crystal & case & theory & remark & avg. bond distance for Sr [Å] & Sr effective coordination number & avg. bond distance for Ti [Å] & Ti effective coordination number \\
\hline
ilmenite polymorph of SrTiO3 & unstressed R-3 structure & r2SCAN+rVV10 & not checked against measurements; the ilmenite-type cell's phonons weren't tested & 2.493 & 5.9 & 1.957 & 5.5 \\